Calculated properties

Task: estimate the PBEsol on HSE06 geometries result for a complex of Ba on the Hf site and an O vacancy in m-HfO2 (-1 charge state, spin-1/2, at the O site with 3 Hf neighbors at an average distance of 2.08 Å, near-C1 symmetry).
Answer: net spin on all the Ba atoms 0.16 electrons, net spin on all the Hf atoms 0.53 electrons and net spin on all the O atoms 0.31 electrons